Simulation summary

crystal, system, theory, remark, result
a-InGaZnO (In:Ga:Zn = 2:3:1), "O atom (bonded to 3 In and 1 Ga; 3.14 Å from the defect) at interstitial H (charge -1; as a hydroxyl; nearest metals Ga at 2.4 Å, Zn at 2.6 Å, In at 2.8 Å, Ga at 3.0 Å and Ga at 3.1 Å)", HSE06 on r²SCAN geometries, "such values missed their lab check; a learned potential made the glass; metals trap two of the electrons, and in HSE06 such forms are almost never as stable as charge +1; includes a lasting rearrangement of the glass", quadrupole coupling C_Q of ¹⁷O 1.48 MHz
amorphous Ga2O3, "O atom (bonded to 3 Ga; 3.89 Å from the defect) at interstitial H (charge +1; as a hydroxyl; nearest metals Ga at 2.4 Å, Ga at 2.5 Å, Ga at 2.5 Å, Ga at 2.6 Å and Ga at 3.0 Å)", HSE06 on r²SCAN geometries, such values missed their lab check; a learned potential made the glass, quadrupole coupling C_Q of ¹⁷O 7.25 MHz
a-InGaZnO (In:Ga:Zn = 2:1:3), "O atom (bonded to 2 In and 2 Zn; 3.04 Å from the defect) at an O vacancy (charge +2; the missing O was bonded to 1 Ga and 3 Zn; nearest metals Zn at 2.2 Å, Ga at 2.2 Å, Zn at 2.2 Å, Zn at 2.6 Å and Ga at 3.2 Å)", LAK on r²SCAN geometries, such values missed their lab check; a learned potential made the glass; includes a lasting rearrangement of the glass, quadrupole coupling C_Q of ¹⁷O 2.73 MHz
a-InGaZnO (In:Ga:Zn = 10:1:1), "O atom (bonded to 4 In; 3.31 Å from the defect) at an O vacancy (charge +2; the missing O was bonded to 2 In and 1 Zn; nearest metals Zn at 1.7 Å, In at 2.5 Å, In at 2.6 Å, In at 3.4 Å and In at 3.5 Å)", LAK on r²SCAN geometries, such values missed their lab check; a learned potential made the glass, quadrupole coupling C_Q of ¹⁷O 1.78 MHz
a-InGaZnO (In:Ga:Zn = 1:4:1), "O atom (bonded to 3 Ga; 3.31 Å from the defect) at an O vacancy holding one H (charge -1; as H on metal; the missing O was bonded to 1 In, 1 Ga and 1 Zn; nearest metals Ga at 1.5 Å, In at 1.8 Å, Zn at 2.3 Å, In at 3.4 Å and Ga at 3.6 Å)", LAK on r²SCAN geometries, "such values missed their lab check; a learned potential made the glass; metals trap two of the electrons, and in HSE06 such forms are almost never as stable as charge +1", quadrupole coupling C_Q of ¹⁷O 4.12 MHz
a-GaZnO (Ga:Zn = 5:1), "O atom (bonded to 3 Ga; 3.09 Å from the defect) at an O vacancy with one H 2.4 Å away (charge -1; as H on metal; the missing O was bonded to 3 Ga; the metals nearest to the vacant site are Ga at 1.5 Å, Ga at 1.7 Å, Ga at 2.1 Å, Ga at 3.1 Å and Zn at 3.4 Å)", DFT-r2SCAN, such values missed their lab check; a learned potential made the glass; metals trap two of the electrons, quadrupole coupling C_Q of ¹⁷O 3.62 MHz; field-gradient asymmetry η 0.51
amorphous In-Ga oxide (In:Ga = 2:1), "O atom (bonded to 3 In and 1 Ga; 2.95 Å from the defect) at an O vacancy holding one H (charge -1; as H on metal; the missing O was bonded to 4 In; nearest metals In at 2.0 Å, In at 2.2 Å, In at 2.4 Å, In at 2.6 Å and Ga at 3.4 Å)", DFT-r2SCAN, "such values missed their lab check; a learned potential made the glass; it may ionize in a larger cell; metals trap two of the electrons, and in HSE06 such forms are almost never as stable as charge +1; includes a lasting rearrangement of the glass", quadrupole coupling C_Q of ¹⁷O 3.42 MHz; field-gradient asymmetry η 0.58
amorphous In-Ga oxide (In:Ga = 1:2), "O atom (bonded to 2 In and 1 Ga; 2.08 Å from the defect) at an O vacancy with two H 3.5 and 4.1 Å away (charge 0; as two H on metals; the missing O was bonded to 1 In and 2 Ga; the metals nearest to the vacant site are Ga at 2.0 Å, In at 2.0 Å, Ga at 2.3 Å, In at 3.0 Å and In at 3.5 Å)", DFT-r2SCAN, such values missed their lab check; a learned potential made the glass, quadrupole coupling C_Q of ¹⁷O 4.01 MHz; field-gradient asymmetry η 0.60
amorphous In-Ga oxide (In:Ga = 3:1), "O atom (bonded to 3 In; 3.92 Å from the defect) at interstitial H (charge -1; as H on metal; nearest metals In at 1.8 Å, In at 1.9 Å, Ga at 2.8 Å, In at 3.1 Å and In at 3.4 Å)", HSE06 on r²SCAN geometries, such values missed their lab check; a learned potential made the glass; usually not the lowest form at this charge, quadrupole coupling C_Q of ¹⁷O 5.45 MHz
a-InGaZnO (In:Ga:Zn = 2:1:1), "O atom (of a hydroxyl; neighbours In at 2.12 Å (which has 6 O), In at 2.12 Å (6 O); H at 0.966 Å; 0.97 Å from the defect) at interstitial H (charge +1; as a hydroxyl; nearest metals In at 2.5 Å, In at 2.5 Å, Ga at 2.5 Å, Ga at 2.5 Å and In at 2.9 Å)", LAK on r²SCAN geometries, such values missed their lab check; a learned potential made the glass, quadrupole coupling C_Q of ¹⁷O -6.80 MHz; field-gradient asymmetry η 0.09
amorphous In-Ga oxide (In:Ga = 1:5), "O atom (bonded to 1 In and 2 Ga at 1.84 to 2.19 Å), defect-free, quenched sample 4", DFT-r2SCAN, such values missed their lab check; a learned potential made the glass, quadrupole coupling C_Q of ¹⁷O 6.42 MHz; field-gradient asymmetry η 0.33
a-GaZnO (Ga:Zn = 1:1), "O atom (bonded to 3 Ga at 1.88 to 1.97 Å), pristine structure from quench run 8", HSE06 on r²SCAN geometries, such values missed their lab check; a learned potential made the glass, quadrupole coupling C_Q of ¹⁷O 6.59 MHz
a-GaZnO (Ga:Zn = 2:1), "O atom (bonded to 2 Ga and 1 Zn; 1.81 Å from the defect) at an O vacancy with one H 4.1 Å away (charge -1; as H on metal; the missing O was bonded to 2 Ga and 1 Zn; the metals nearest to the vacant site are Zn at 1.3 Å, Ga at 1.4 Å, Ga at 2.5 Å, Ga at 3.3 Å and Ga at 3.7 Å)", HSE06 on r²SCAN geometries, such values missed their lab check; a learned potential made the glass; metals trap two of the electrons; includes a lasting rearrangement of the glass, quadrupole coupling C_Q of ¹⁷O 5.17 MHz
a-InZnO (In:Zn = 1:2), "O atom (bonded to 2 In and 2 Zn; to 3 In and 2 Zn without the defect; 3.07 Å from the defect) at an O vacancy (charge 0; the missing O was bonded to 2 In and 1 Zn; nearest metals In at 1.6 Å, Zn at 1.6 Å, In at 2.1 Å, Zn at 2.9 Å and Zn at 3.2 Å)", DFT-r2SCAN, such values missed their lab check; a learned potential made the glass, quadrupole coupling C_Q of ¹⁷O -1.96 MHz; field-gradient asymmetry η 0.69
a-InGaZnO (In:Ga:Zn = 3:2:1), "O atom (bonded to 1 In, 1 Ga and 1 Zn; 2.92 Å from the defect) at interstitial H (charge +1; as a hydroxyl; nearest metals In at 2.6 Å, In at 2.7 Å, In at 2.7 Å, Ga at 2.8 Å and In at 3.0 Å)", LAK on r²SCAN geometries, such values missed their lab check; a learned potential made the glass, quadrupole coupling C_Q of ¹⁷O -3.31 MHz
a-InZnO (In:Zn = 1:5), "O atom (bonded to 4 Zn; 3.02 Å from the defect) at interstitial H (charge +1; as a hydroxyl; nearest metals Zn at 2.3 Å, Zn at 2.4 Å, Zn at 2.6 Å, Zn at 2.7 Å and Zn at 2.8 Å)", DFT-r2SCAN, "such values missed their lab check; a learned potential made the glass; includes a lasting rearrangement of the glass; the sign means little, as η is near 1", quadrupole coupling C_Q of ¹⁷O -3.31 MHz; field-gradient asymmetry η 0.91
a-InGaZnO (In:Ga:Zn = 1:3:6), "O atom (bonded to 1 In, 1 Ga and 2 Zn at 1.92 to 2.23 Å), pristine structure from quench run 5", DFT-r2SCAN, such values missed their lab check; a learned potential made the glass, quadrupole coupling C_Q of ¹⁷O 3.10 MHz; field-gradient asymmetry η 0.50
a-InGaZnO (In:Ga:Zn = 4:2:3), "O atom (bonded to 1 In and 2 Zn; 2.88 Å from the defect) at an O vacancy with one H 3.4 Å away (charge -1; as H on metal; the missing O was bonded to 1 In, 1 Ga and 2 Zn; the metals nearest to the vacant site are In at 1.4 Å, In at 2.1 Å, In at 2.1 Å, Zn at 3.0 Å and Ga at 3.4 Å)", DFT-r2SCAN, "such values missed their lab check; a learned potential made the glass; metals trap two of the electrons, and in HSE06 such forms are almost never as stable as charge +1", quadrupole coupling C_Q of ¹⁷O 4.35 MHz; field-gradient asymmetry η 0.24
amorphous In-Ga-Zn oxide (In:Ga:Zn = 1:1:2), "O atom (bonded to 1 In and 3 Zn at 1.93 to 2.13 Å), defect-free, quenched sample 7", HSE06 on r²SCAN geometries, such values missed their lab check; a learned potential made the glass, quadrupole coupling C_Q of ¹⁷O 2.19 MHz
a-InZnO (In:Zn = 1:1), "O atom (bonded to 2 In and 2 Zn; 3.13 Å from the defect) at interstitial H (charge -1; as a hydroxyl; nearest metals In at 2.5 Å, In at 2.7 Å, In at 2.8 Å, In at 2.8 Å and In at 3.1 Å)", LAK on r²SCAN geometries, "such values missed their lab check; a learned potential made the glass; it may ionize in a larger cell; metals trap two of the electrons, and in HSE06 such forms are almost never as stable as charge +1", quadrupole coupling C_Q of ¹⁷O 1.89 MHz
a-InGaO (In:Ga = 1:1), "O atom (bonded to 2 In and 1 Ga; 3.86 Å from the defect) at an O vacancy holding one H (charge -1; as H on metal; the missing O was bonded to 3 In and 1 Ga; nearest metals Ga at 1.7 Å, In at 2.0 Å, In at 2.4 Å, In at 2.7 Å and In at 2.9 Å)", LAK on r²SCAN geometries, "such values missed their lab check; a learned potential made the glass; the structure isn't a minimum in HSE06; it may ionize in a larger cell; metals trap two of the electrons, and in HSE06 such forms are almost never as stable as charge +1", quadrupole coupling C_Q of ¹⁷O 4.28 MHz
low-density amorphous InGaZnO₄ (4.75 g/cm³), "O atom (bonded to 1 In, 1 Ga and 1 Zn; 3.73 Å from the defect) at two interstitial H from a split H2 (charge 0; as one H on metal and a hydroxyl; the metals nearest to either H are Zn at 1.9 Å, In at 1.9 Å, Ga at 2.4 Å, In at 2.5 Å and Zn at 3.2 Å)", DFT-r2SCAN, such values missed their lab check; a learned potential made the glass, quadrupole coupling C_Q of ¹⁷O 4.52 MHz; field-gradient asymmetry η 0.78
a-InZnO (In:Zn = 2:1), "O atom (bonded to 3 In and 1 Zn; 2.79 Å from the defect) at an O vacancy (charge +2; the missing O was bonded to 2 In and 2 Zn; nearest metals Zn at 2.0 Å, In at 2.2 Å, Zn at 2.3 Å, In at 2.4 Å and In at 3.6 Å)", LAK on r²SCAN geometries, such values missed their lab check; a learned potential made the glass; includes a lasting rearrangement of the glass, quadrupole coupling C_Q of ¹⁷O 1.31 MHz
amorphous Ga-Zn oxide (Ga:Zn = 1:2), "O atom (bonded to 1 Ga and 3 Zn; 3.41 Å from the defect) at interstitial H (charge +1; as a hydroxyl; nearest metals Zn at 2.3 Å, Zn at 2.4 Å, Ga at 2.5 Å, Zn at 2.8 Å and Zn at 3.0 Å)", DFT-r2SCAN, such values missed their lab check; a learned potential made the glass, quadrupole coupling C_Q of ¹⁷O -3.69 MHz; field-gradient asymmetry η 0.36